PBE predicts that FeNiB₂ (Amm2, #38) has a density of states within about 0.2 eV of the Fermi energy of 0.389 states/eV per atom, a mean magnitude of the group velocity on the Fermi surface of 3.426 10⁵ m/s, a spin polarization near E_F of 9.53 % and a largest on-site spin moment of 1.192 Bohr magnetons.

PBE predicts that HfNbAlC (P3̄m1, #164) has a density of states within about 0.4 eV of the Fermi energy of 0.355 states/eV per atom.

LAK predicts that Rb₂CsScF₆ (I4/m, #87) (+1.2% (110) biaxial strain) has an electron effective mass of 0.51 m_e.

PET-OMAD-S (machine-learned potential) predicts that HgZnTe₂ (P4̄m2, #115) has a formation energy from the elements of -0.26 eV per atom.

PBE+D3(BJ) gives a sheet of HfSe2 a calculated E_g^dir of 1.457 eV.

LDA gives CdMgSSe (P3m1, #156) (uniaxial strain ε = +1% along [11̄00]) a volume per atom of 24.7 Å³/atom.

PBEsol predicts that orthorhombic Ba₂SiO₄ (Pnma, #62) (at 1.5 GPa) has an electron effective mass of 0.68 m_e.

rev-vdW-DF2 predicts that B₂NAs (P3̄m1, #164) has a density of states within about 0.2 eV of the Fermi energy of 0.248 states/eV per atom.

GFN1-xTB (tight binding) predicts that WMoS3Se (P3m1) (-4.5% biaxial strain in the (0001) plane) (remark: doubtful: it relaxed to a cell whose proportions differ from the given one's by over 8%) has a strain energy of 49.85 meV per atom and an average of the two in-plane principal stresses (tension taken as positive) of -10.89 GPa.

PET-MAD-S 1.6 (machine-learned potential) gives SnSiGe2 (I-42d) (-3% biaxial strain in the (001) plane) a volume per atom of 23.9 Å³/atom.

LDA predicts that AlTiO3 (Pm-3m) (at 4 GPa) has a volume per atom of 10.7 Å³/atom.

vdW-DF-cx gives RuBi₂FeO₆ (C2/m, #12) a volume per atom of 12.2 Å³/atom.

rigid-ion Morse (force field) predicts that K2NiF4-type Sr₂SnO₄ (I4/mmm, #139) (-1.2% (100) biaxial strain) has a lowest zone-centre optic mode frequency (negative when imaginary) of 91.36 cm⁻¹.

PBE predicts that CoVSi₂ (P2₁, #4) (remark: doubtful: it includes the strain energy of another functional's geometry) has a formation energy from the elements of -0.44 eV per atom.

PBEsol predicts that an ultrathin sheet of Tl₄O₃ (under an in-plane biaxial strain of -2%) has a ⟨d_NN⟩ of 2.357 Å, a separation of the outermost nuclei along the surface normal of 7.577 Å, a minimum first-shell distance around O of 2.260 Å and a longest O–neighbour distance in the first coordination sphere of 2.767 Å.

PBEsol gives Cd₄HgTe₅ (I4̄, #82) (+2% (001) biaxial strain) an out-of-plane strain normal to (001) of -2.761 %.

PBE gives CsRbAu₂ (P4/mmm, #123) a compression modulus of 11 GPa.

r2SCAN predicts that A-Gd₂O₃ has a net magnetic moment μ of 2.80 μ_B/atom.

PET-MAD-S 1.6 (machine-learned potential) gives HfTiAg (I4mm, #107) (+1% (100) biaxial strain) a volume per atom of 19.1 Å³/atom.

r2SCAN gives Ta₂NbWRu₄ (P4mm, #99) (at 4 GPa) a lattice constant a of 2.979 Å, a unit-cell parameter c of 13.89 Å, a mass density of 14.04 g/cm³, a ⟨d_NN⟩ of 2.688 Å, a minimum first-shell distance around W of 2.632 Å and a longest W–neighbour distance in the first coordination sphere of 2.979 Å.

HSE06@PBE predicts that InAlGa₂S₆ (Cm, #8) (uniaxial strain ε = +0.75% along [010]) has a calculated E_g^dir of 2.585 eV.

Stillinger-Weber (force field) gives Cd2HgS2Se (P3m1) a shear modulus (VRH average) of 32.11 GPa, an E_Hill of 81.45 GPa, an elastic stiffness constant C11 of 104.0 GPa, an elastic stiffness constant C12 of 36.20 GPa, an elastic stiffness constant C13 of 34.40 GPa and an elastic stiffness constant C33 of 109.7 GPa.

r2SCAN gives YSc₂GaN₄ (C2/m, #12) (cell parameters taken from YSc₂InN₄) a calculated energy gap of 1.03 eV.

PET-OMat-S+D3(BJ) (machine-learned potential) predicts that Mg₂Zn₂S₃Se (Amm2, #38) (+1% (100) biaxial strain) has a volume per atom of 21.9 Å³/atom.